DFT results

We ran DFT (PBEsol) on a (110)-oriented tetragonal Fe5Co4 surface (space group I4/mmm) (thickness t = 11.9 Å) and found that its E_vac − EF is 4.97 eV.